DFT results

BaZrWN<sub>4</sub> [P2<sub>1</sub>/m, No. 11]
functional: r²SCAN
average Bader volume per Ba atom: 26.9 Å3
average Bader volume per Zr atom: 11.7 Å3
average Bader volume per W atom: 11.8 Å3
average Bader volume per N atom: 17.3 Å3

Tl<sub>2</sub>RhS<sub>3</sub> [P2<sub>1</sub>/m, No. 11]
functional: r²SCAN
average volume per atom: 22.0 Å^3/atom

Sc<sub>5</sub>Al<sub>2</sub> [R-3m, No. 166]
functional: r²SCAN
ω<sub>p</sub>: 2.06 eV
√⟨v_F²⟩: 2.02 ×10⁵ m/s
λ × ρ<sub>0</sub>: 25.1 ×10⁻¹⁶ Ω m²
lowest free-carrier plasma energy: 1.71 eV
largest intraband plasma frequency: 2.22 eV
ρ<sub>0λ</sub> along the best axis: 21.5 ×10⁻¹⁶ Ω m²

Fr<sub>2</sub>RbNbF<sub>6</sub> [Fm-3m, No. 225]
functional: HSE
calculated E<sub>g</sub>^dir: 2.21 eV

LiIn<sub>5</sub>I<sub>6</sub> [C2/m, No. 12]
functional: r2SCAN+rVV10
Li-site V<sub>zz</sub>: 0.099 ×10²¹ V/m²
asymmetry parameter of the electric field gradient at Li: 0.14
magnitude of the Li quadrupole coupling constant: 0.096 MHz
highest pure quadrupole resonance frequency of lithium: 0.048 MHz

CaMg<sub>3</sub>Sn<sub>2</sub> [C2/m, No. 12]
functional: r²SCAN
small-sphere absorption in water over the 400–700 nm range: 10 μm²/μm³
small-sphere absorption in water over the 700–1350 nm range: 3.2 μm²/μm³

GeOsS [Pmn2<sub>1</sub>, No. 31]
functional: r²SCAN
average Bader volume per Ge atom: 14.4 Å3
average Bader volume per Os atom: 16.8 Å3
average Bader volume per S atom: 16.9 Å3

CuAuIn2Te4 [I-4]
functional: r2SCAN+rVV10
single-crystal elastic constant C16: 0.1 GPa

Fr<sub>3</sub>LiIrO<sub>4</sub> [C2/c, No. 15]
functional: r²SCAN
formation energy relative to the convex hull: 0.0 meV/atom
calculated density: 7.89 g/cm³
formation energy per atom including spin-orbit coupling: -1.409 eV per atom

BaPd<sub>3</sub>In [Imma, No. 74]
functional: r²SCAN
interband part of Im ε(ω) at a photon energy of 0.5 eV: 42
interband part of Im ε(ω) at a photon energy of 0.75 eV: 31
interband part of Im ε(ω) at a photon energy of 1 eV: 18
interband part of Im ε(ω) at a photon energy of 1.25 eV: 16
interband part of Im ε(ω) at a photon energy of 1.5 eV: 16
interband part of Im ε(ω) at a photon energy of 2 eV: 20

Sc(TeO<sub>3</sub>)Cl [Pnma, No. 62]
functional: r²SCAN
average volume per atom: 17.3 Å^3/atom

Zr<sub>6</sub>AgAu [I4/mmm, No. 139]
functional: r²SCAN
d<sub>NN</sub>(Zr–Ag): 3.01 Å
d<sub>NN</sub>(Zr–Au): 3.01 Å
smallest zirconium–zirconium separation d<sub>min</sub>: 3.15 Å

NiP<sub>4</sub>O<sub>12</sub> [C2/c, No. 15]
functional: r2SCAN+U
average Ni Bader charge: 1.64 e
average P Bader charge: 3.86 e
average O Bader charge: -1.42 e

K<sub>3</sub>VF<sub>6</sub> [C2/m, No. 12]
functional: r2SCAN+U
remark: elastically unstable
calculated density: 2.83 g/cm³

CoNiGa<sub>2</sub> [Fm-3m, No. 225]
functional: r²SCAN
single-crystal elastic constant C11: 236 GPa
single-crystal elastic constant C12: 140 GPa
single-crystal elastic constant C44: 107 GPa

Y<sub>2</sub>Sc<sub>3</sub>Pt<sub>2</sub> [C2/m, No. 12]
functional: r²SCAN
average volume per atom: 23.5 Å^3/atom